Computed values

The etch step (*N)2SiF2 + HF(g) + H2O(g) → (*N)SiF3 + *NH + H2O(g) (HF breaking the Si-N back bond, with H2O as the proton's relay; once the site has reacted with 1 HF) on β-Si3N4(10-10) with 4.5 NH2 and 4.5 NH per nm² (1.32 nm² cell) was studied in transition-state theory on RPBE//r2SCAN+rVV10 (remark: r2SCAN+rVV10 missed its lab check on barriers; a lower path may exist), where its log10 of the rate constant of crossing the barrier in s⁻¹ (from the adsorbed state, 25 °C) equals -23.4, its log10 of the rate constant of crossing the barrier in s⁻¹ (from the adsorbed state, 250 °C) equals -7.8 and its log10 of the rate constant of crossing the barrier in s⁻¹ (from the adsorbed state, 600 °C) equals 0.4. A suspended (010)-oriented film, 2.25 nm in thickness, of TiSi2 (titanium disilicide) (Cmcm) (16-atomic-layer slab, Si-terminated on both sides, unrelaxed spacing of 1.99 Å to the subsurface Ti layer) was studied in r2SCAN meta-GGA, where its relaxed interlayer spacing (layers 1 and 2 from the top) equals 2.108 Å, its relaxed interlayer spacing (layers 2 and 3 from the top) equals 0.449 Å and its relaxed interlayer spacing (layers 3 and 4 from the top) equals 1.639 Å. Within PBEsol + Landauer transport, P substituting for Al at the Σ5 (310)[001] symmetric tilt grain boundary in θ-CuAl2 (2.2 solutes per nm² of boundary) (remark: the same calculation in r2SCAN missed its lab check on pure metals' clean boundaries; may include another fault beside the boundary; may not be converged) is found to have a specific resistance added to the clean boundary's of 0.22 fΩ m², a specific resistance of 0.667 fΩ m², a mean electron reflection probability of 39.0 % and a Landauer conductance per area of 0.5840 ×10¹⁵ S/m². Within PBEsol on r2SCAN+rVV10 geometries, V_O at the 180° (010) DW in polar o-phase Hf0.5Zr0.5O2 (Pca2_1) (with the tetragonal pattern kept and the polar layers in register, cations ordered in planes that alternate along c, at -1% biaxial strain across the polar axis, charge 0, defect at (0.25, 0.75, 0.25) of the non-polar parent's cell, 3-fold O site, one defect per 53 Å² of wall) (remark: not checked against measurements) is found to have a size of its energy difference between the two domains of 0.010 eV.